DFT results

crystal & space group & theory & result \\
\hline
Cs3Ge2Br7 & I4/mmm & r²SCAN+rVV10 & gap slope with pressure -146 meV/GPa; computed gap slope with log volume 3.21 eV; computed least direct gap slope with log volume 3.21 eV; hydrostatic bulk modulus 22.0 GPa \\
C4H6AgN3O5 & Pnma & r²SCAN+rVV10 & gap slope with pressure -137 meV/GPa; computed gap slope with log volume 3.54 eV; computed least direct gap slope with log volume 3.88 eV; hydrostatic bulk modulus 25.8 GPa \\
Bi14WO24 & P1 & r²SCAN & gap slope with pressure -65.4 meV/GPa; computed gap slope with log volume 3.03 eV; computed least direct gap slope with log volume 3.11 eV; hydrostatic bulk modulus 46.4 GPa \\
BaAg2SiTe2Se2 & C2 & r²SCAN+rVV10 & gap slope with pressure -88.1 meV/GPa; computed gap slope with log volume 2.84 eV; computed least direct gap slope with log volume 2.84 eV; hydrostatic bulk modulus 32.3 GPa \\
Rb2Sb2OF10 & P21/c & r²SCAN & gap slope with pressure 32.2 meV/GPa; computed gap slope with log volume -0.48 eV; computed least direct gap slope with log volume -0.48 eV; hydrostatic bulk modulus 15.0 GPa \\
CaCoTeO6 & C2 & r²SCAN+U & gap slope with pressure -12.4 meV/GPa; computed gap slope with log volume 1.34 eV; computed least direct gap slope with log volume 1.18 eV; log moment slope with log volume 0.64; hydrostatic bulk modulus 108 GPa \\
SbF5 (antimony pentafluoride) & I4/m & r²SCAN+rVV10 & gap slope with pressure -15.1 meV/GPa; computed gap slope with log volume 0.31 eV; computed least direct gap slope with log volume 0.11 eV; hydrostatic bulk modulus 20.7 GPa \\
delta-cadmium iodate & - & r²SCAN+rVV10 & gap slope with pressure -62.3 meV/GPa; computed gap slope with log volume 2.81 eV; computed least direct gap slope with log volume 3.05 eV; hydrostatic bulk modulus 45.1 GPa \\
InPSe2S2 & P1 & r²SCAN+rVV10 & gap slope with pressure -81.3 meV/GPa; computed gap slope with log volume 1.98 eV; computed least direct gap slope with log volume 0.41 eV; hydrostatic bulk modulus 24.3 GPa \\
Ni2In-type calcium hydride & P63/mmc & r²SCAN & gap slope with pressure 6.5 meV/GPa; computed gap slope with log volume -0.31 eV; computed least direct gap slope with log volume 1.22 eV; hydrostatic bulk modulus 47.1 GPa \\
NaSr3RuO6 & R-3c & r²SCAN & gap slope with pressure -8.9 meV/GPa; computed gap slope with log volume 0.93 eV; computed least direct gap slope with log volume 0.89 eV; log moment slope with log volume 0.10; hydrostatic bulk modulus 104 GPa \\
C10H16Cl4Se & C2/c & r²SCAN+rVV10 & gap slope with pressure -50.1 meV/GPa; computed gap slope with log volume 0.64 eV; computed least direct gap slope with log volume 0.39 eV; hydrostatic bulk modulus 12.8 GPa \\